DFT (PBE) predicts that ordered Ta0.5Nb0.5P [Imm2, no. 44] (under +3% shear between [010] and [100]) has a mean distance to the closest neighbouring atom of 2.512 Å, a shortest Ta nearest-neighbour distance of 2.511 Å and a longest center-to-vertex distance in the Ta coordination polyhedron of 2.579 Å. DFT (PBE) predicts that BaAg2ZrTe4 [Cmm2] (+1% uniaxial strain along [010], other dimensions held) has a mean distance to the closest neighbouring atom of 2.845 Å, a shortest Ba nearest-neighbour distance of 3.331 Å and a longest center-to-vertex distance in the Ba coordination polyhedron of 3.815 Å. DFT-LDA gives Ni3Cu3Sn2 [Pmm2] (+2.4% biaxial strain in the (001) plane, other dimensions held) a mean distance to the closest neighbouring atom of 2.569 Å, a shortest Ni nearest-neighbour distance of 2.587 Å and a longest center-to-vertex distance in the Ni coordination polyhedron of 2.729 Å. DFT (PBE) gives ordered Mg0.5Cd0.5SnO3 [R3, no. 146] (under biaxial strain of +3% in the (0001) plane, other dimensions fixed) a mean distance to the closest neighbouring atom of 2.136 Å, a shortest O nearest-neighbour distance of 2.112 Å and a longest center-to-vertex distance in the O coordination polyhedron of 2.305 Å.